Computed values

At the DD-RSH-CAM level, interstitial H in α-AlF3 [R-3c] shows a shortest H–F bond length, q = +1 of 1.10 Å, a shortest H–F bond length, q = 0 of 2.22 Å and a shortest H–Al bond length, q = -1 of 1.73 Å.